zinc at the coherent heterophase boundary joining the (111) plane of iridium to the (0001) plane of ruthenium, area per solute 0.77 nm², surface cell ratio 1:1, relative rotation 0°, residual Ru strain 0.5% / 0.5% by r2SCAN meta-GGA (remark: not checked against measurements; an idealized interface, with no sites tried inside the Ru; the conductor would break within itself first) -> free-surface segregation energy E_seg (substitutional site in bulk Ir → Ru fracture surface, negative if bound) -0.17 eV